When the band of the antisymmetric Ti-O stretch of O bonded to C and Ti (mixed with the O-C stretch of CH3 bonded to O; one mode per cell) at the reacting site after the step Hf-O-H* + Ti(OMe)4 → Hf-O-Ti(OMe)3* + MeOH (earlier: HfCl4 binds at O-H and loses Cl as HCl, then H2O replaces the grafted group's Cl with OH, releasing HCl (three times)) on (101) surface of α-cristobalite SiO2 with 4.9 Q³ silanols/nm² (in-plane cell area of 1.6 nm²) is calculated with r2SCAN+rVV10 (remark: the product may have lower forms), the average length of the stretching bonds is 1.783 angstrom, the longitudinal Cartesian force constant between the bonded atoms is 23.9 eV/Å² and the relative weight of the specified vibration in the band is 70 %.